Computed values

At the optB88-vdW//rev-vdW-DF2 level, the transfer of one hydrogen atom from adsorbed MoO(NH₃)(OH) to the Mo/N-terminated β-Mo₂N(001) surface to leave adsorbed MoO(NH₂)(OH) (remark: the same calculation in rev-vdW-DF2 missed its lab check; the barrier may be too low, as DFT didn't follow the whole path) shows a transition-state energy relative to the adsorbed reactant of 1.13 eV. According to CCSD(T)//ωB97X-D3(BJ), gaseous WCl2Br (name: bromodichlorotungsten) (remark: not checked against measurements; a ground state's spin is unsure) has an adiabatic ionization energy of 8.15 eV. At the r2SCAN on r2SCAN+rVV10 geometries level, a Ga atom (in C2H6Ga; bonded to 2 C, and to 2 O of the surface) of reacted GaMe3 (split into C2H6Ga (on O) and CH3 (on Ga)) on amorphous InGaZnO₄ with 6.9 OH groups/nm² (coverage 0.86 per nm²) (remark: one small patch, and a learned potential made the glass; the surface is metastable, as it has a lower form; other products may be lower) shows a ground-state q_Bader(Ga) of 1.50 e, a Bader charge of Ga with the core hole (hole charge included) of 1.82 e and a number of electrons gained by the adsorbate on core-hole formation from Bader analysis, which overestimates the charge transfer of 0.26. According to r2SCAN-D4/SMD//B3LYP-D4 with 12 explicit outer waters, the acid dissociation [Mn(HO₂)(H₂O)₅]²⁺ ⇌ [Mn(O₂)(H₂O)₄]⁺ + H₂O + H⁺ in water (ligand, in any protonation state: peroxide) (remark: the same calculation in ωB97M-V/SMD missed its lab check; the method's mean absolute error on like measurements is 2.6 log units; spin-contaminated) has a pK_a at 25 °C of 2.3. According to optB88-vdW//rev-vdW-DF2, CH₃OH(a) → CH₂OH(a) + H(a) on CoSi(100)-Co/Si (remark: not checked against measurements) has a surface reaction energy ΔE, each adsorbate in its own cell of 0.41 eV. At the r2SCAN+rVV10 level, SiH₂I₂ on dehydrated amorphous SiO₂ with strained, exposed Si and 1.4 free OH/nm² (coverage 0.69 per nm², reacted: split into SiHI2 (on O) and H (on Si), 1 Si-H bond opened) (remark: this method missed its lab check; one small patch, and a learned potential made the glass; the surface is metastable, as it has a lower form; other products may be lower) shows a reactive adsorption energy from the gas (negative if exothermic) of -2.99 eV. According to optB88-vdW//rev-vdW-DF2, the reaction CH3NCH2* → CH2NCH2* + H* on Cu(111) (remark: not checked against measurements) has a surface reaction energy ΔE, each adsorbate in its own cell of 0.68 eV. According to ωB97M-V//ωB97X-D3(BJ), the gas-phase ion-pair formation e⁻ + SiMe2(OSiMe3) → SiMe2⁺ + OSiMe3⁻ + e⁻ (remark: not checked against measurements) has an Eth (thermochemical, 0 K) of 9.26 eV.